formula & symmetry & system & expt. & method & remark & theoretical direct band gap [eV] \\
\hline
scheelite-type LuPO$_{4}$ & - & - & LuPO4 (I41/amd): band gap = 8.27 eV (approximate) & PBEsol & - & 5.899 \\
tetragonal RbSrCl2Br(101) surface & P4/mbm, no. 127 & slab thickness = 7.0 Å & - & HSE06 & doubtful: the cells may differ in a second way, such as a distortion that only some of them made, so their differences needn't come from the stated change & 5.422 \\
BeCu$_{2}$Br$_{4}$ & I-42m & (1 0 0)-oriented surface, t$_{film}$ = 8.4 Å & - & HSE06 & - & 4.045 \\
rutile MgF$_{2}$ & P4$_{2}$/mnm & (1 0 1)-oriented surface, t$_{film}$ = 12.8 Å & bulk MgF2 (P42/mnm): optical gap = 11.8 eV (single crystal) & HSE12 & - & 8.844 \\
ordered GaP$_{0.2}$As$_{0.8}$ & Imm2 & (1 0 0)-oriented surface, t$_{film}$ = 7.9 Å & GaP0.2As0.8 (alloy, F-43m): band gap = 1.67 eV (polycrystal, 1e+17 carriers per cm³, 300 K, direct, electroreflectance) & LDA & - & 1.017 \\
Rb$_{2}$KAt$_{3}$ & P-3m1 & (11-20)-oriented surface, t$_{film}$ = 7.8 Å & - & PBEsol & - & 2.690 \\
Cd2Hg2ZnS5 & I-4m2 & - & - & HSE06 & - & 1.474 \\
CsCdAs & - & (100)-oriented slab, slab thickness of about 9 Å, indexed in the ordered cell, As atoms nearest the surface replaced with Bi & - & HSE06 & - & 0.603 \\
Ag$_{4}$SiO$_{4}$ & P4$_{2}$/n & (0 0 1)-oriented surface, t$_{film}$ = 4.6 Å & - & PBEsol & - & 0.715 \\
NH$_{4}$At & P-43m & (1 1 0)-oriented surface, t$_{film}$ = 6.2 Å & - & HSE06 & - & 3.336 \\
Cs2TiBr5I & I4mm & (100) surface, 15.3 Å film & - & vdW-DF3-opt2 & - & 1.312 \\
SnHg3S4 & I-42m & (100) surface, 15.0 Å film & - & optB88-vdW & - & 0.391 \\